| compound | symmetry | case | functional | remark | result |
|---|---|---|---|---|---|
| orthorhombic Al2CoCu | Pmn2_1 | (100) face, 8.2 Å film | PBEsol | - | work function φ 4.66 eV |
| wurtzite carborundum | - | neutral V_C defect, 36-atom cell | PBE | doubtful | net μ_spin per cell 2 μB |